First-principles data

Q: What does r2SCAN+SOC give for Sc<sub>3</sub>CuAl<sub>2</sub> [P4/mmm, #123]?
A: The near-Fermi-level density of states (DOS, window half-width ≈ 0.4 eV) is 0.614 states/eV per atom.

Q: What does GFN1-xTB (tight binding) give for neutral H at an interstitial site in HfPt<sub>4</sub>Se<sub>10</sub> [P-3m1, #164] (calculated in a cell of 45 atoms)?
A: The near-Fermi-level density of states (DOS, window half-width ≈ 0.4 eV) is 0.345 states/eV per atom.

Q: What does r2SCAN+rVV10 give for B-site O in nickel monoboride [Cmcm, #63] (8.33% O-doped)?
A: The near-Fermi-level density of states (DOS, window half-width ≈ 0.4 eV) is 0.355 states/eV per atom.

Task: estimate the optB88-vdW result for Cr<sub>5</sub>Te<sub>4</sub>Se<sub>4</sub> [C2/m, #12].
Answer: near-Fermi-level density of states (DOS, window half-width ≈ 0.4 eV) 0.407 states/eV per atom, electron spin polarization in an energy window around E<sub>F</sub> 76.26 % and maximum spin magnetic moment on a single atom 3.128 μ_B